DFT results

[hybrid DFT (HSE06)] m-HfO2, P replacing O, O site, CN = 3 (Hf), d_avg = 2.08 Å, M = 0 μB (q = +3), 1 μB (q = +2), metastable at q = +3 (remark: it has rearranged away from the named sites; one charge is never the lowest (negative U); one vibration describes it poorly; the host also self-traps holes; such values missed their lab check): emission width at 0 K (hole capture at charge +2) = 0.41 eV